Simulation summary

glassy Si0.65B0.25Mg0.1O0.56N0.81
functional: r²SCAN+rVV10
remark: a learned potential made the glass
density (d): 2.618 g/cm3
Young modulus: 152.425 GPa
mean number of nearest neighbours around a cation: 3.779
average bond length d_avg: 1.695 Å
energy of formation ΔE_f: -1.713 eV per atom

glassy Ge47Se29Te15Sb9
functional: r²SCAN+rVV10
remark: a learned potential made the glass
density (d): 5.185 g/cm3
Young modulus: 32.196 GPa
mean coordination number: 3.050
average bond length d_avg: 2.568 Å
energy of formation ΔE_f: -0.027 eV per atom

melt-quenched amorphous Fe72Co18P10
functional: DFT (r2SCAN)
remark: a learned potential made the glass; some cells are partly ordered
mass per unit volume: 7.57 g/cm3

melt-quenched amorphous Zr41Ti34Ni25
functional: DFT (r2SCAN)
remark: a learned potential made the glass
density (d): 6.349 g/cm3
mean coordination number: 12.32
average bond length d_avg: 2.936 Å
energy of formation ΔE_f: -0.102 eV per atom